DFT results

At the r²SCAN level, Ba₄SrSb₃O₁₂ [Im3̄m, cubic] (remark: metallic, and in good metals electrons carry most of the heat) shows a bulk-to-shear modulus ratio of 1.74, a vl of 5.90 km s⁻¹, a transverse sound velocity of 3.37 km s⁻¹, a mean sound speed of 3.74 km s⁻¹, a Debye temperature of 448 K and a minimum lattice thermal conductivity κ_min of 1.1 W/m-K.